Computed values

trigonal Nd2O2S in P-3m1, (10-11)-oriented surface, t_film = 6.0 Å by r2SCAN meta-GGA (remark: doubtful: the cell isn't fully relaxed) => ionization potential 2.45 eV
rhombohedral Fe3Ti2Sb2 in R3m, (11-20)-oriented surface, t_film = 8.3 Å by r2SCAN+rVV10 => ionization potential 4.17 eV
monoclinic HfCu2S3 in P21/m, (100)-oriented surface, t_film = 18.1 Å by SOGGA => ionization potential 4.85 eV
CsTlCu2Cl4 in I222, (100) surface, 7.4 Å film by DFT (PBEsol) => ionization potential 5.56 eV
tetragonal Zn3Be2SSe4 in I-4m2, (100)-oriented surface, t_film = 3.8 Å by r2SCAN meta-GGA => ionization potential 5.76 eV
rhombohedral GeI2 in R-3m, ultrathin sheet, 3L by rVV10 => ionization potential 6.00 eV
tetragonal SnS2 in I-42d, (110)-oriented surface, t_film = 10.1 Å by r2SCAN meta-GGA => ionization potential 6.78 eV [expt.: SnS2 (P-3m1): ionisation energy = 6.44 eV (single crystal, 300 K, slight surface contamination, possible band bending, XPS)]
LaCrSe3 in Pnma, (010) surface, 5.9 Å film by r2SCAN meta-GGA => ionization potential 5.13 eV
rhombohedral AcKSeTe in R3m, (11-20)-oriented surface, t_film = 4.6 Å by r2SCAN meta-GGA => ionization potential 4.94 eV
PdSeO3, neutral Pd monovacancy (V_Pd) in a sheet, 40 atoms per supercell by r2SCAN meta-GGA => ionization potential 5.82 eV
tetragonal SnCd2SiP4 in I-4, (100)-oriented surface, t_film = 14.4 Å by DFT-LDA => ionization potential 5.15 eV
orthorhombic Zn2BeS3 in Imm2, (010)-oriented surface, t_film = 5.5 Å by HSE06 hybrid DFT => ionization potential 6.44 eV
Al2NP in R3m, (11-20) surface, 5.2 Å film by DFT (PBEsol) => ionization potential 5.22 eV
tetragonal CrCuSr2O3S in P4/nmm, (100)-oriented surface, t_film = 3.9 Å by r2SCAN meta-GGA => ionization potential 1.71 eV
Bi2Sb2STe5 in P2/m, sheet, 1 layer by r2SCAN+rVV10 => ionization potential 5.31 eV
trigonal Al3GaAs3Sb in P3m1, (11-20)-oriented surface, t_film = 8.2 Å by MS-PBEl => ionization potential 5.26 eV